Computed values

* Ba2Au3 (R-3m): r2SCAN formation energy -0.80 eV/atom
* tetragonal Au2KPO4 (I-42m, #121): HSE06 (remark: doubtful: it includes the strain energy of another functional's geometry) formation energy -1.22 eV/atom
* tetragonal Ru2V2Ti2NbZr (P-4m2, #115): r²SCAN+D3(BJ) formation energy -0.33 eV/atom
* orthorhombic SnPb2SeTe2 (Immm, #71): PET-OMat-S (machine-learned potential) formation energy -0.41 eV/atom
* tetragonal CoKF3 (P4/mmm, #123): SCAN (remark: doubtful: it includes the strain energy of another functional's geometry) formation energy -2.64 eV/atom
* CsRbCd2Bi2 (P4mm): r2SCAN formation energy -0.43 eV/atom
* tetragonal Al5PtCu4 (P4/mmm, #123): PET-OMat-S (machine-learned potential) formation energy -0.33 eV/atom
* trigonal Sn2Ag2Ca3P4 (P-3m1, #164): r²SCAN+rVV10 formation energy -0.69 eV/atom
* monoclinic Al3SiCP2N (Cm, #8): r2SCAN formation energy -0.47 eV/atom
* orthorhombic Au2Cs4PAs (Amm2, #38): PBEsol formation energy -0.48 eV/atom
* rhombohedral PbLa2ZnO6 (R-3, #148): MACE-MPA-0 (machine-learned potential) formation energy -2.38 eV/atom
* monoclinic Bi4STe5 (Cm, #8): rev-vdW-DF2 formation energy -0.25 eV/atom
* VRuMn2 (P4/mmm): PBEsol (remark: not the ground state) formation energy 0.01 eV/atom
* tetragonal NiPd2HfGe2 (P-4m2, #115): PBEsol formation energy -0.37 eV/atom
* triclinic SnCu2SiBr12 (P-1, #2): PBEsol formation energy -0.55 eV/atom
* Hf4Pd3Au (Pm): MACE-MPA-0 (machine-learned potential) formation energy -0.63 eV/atom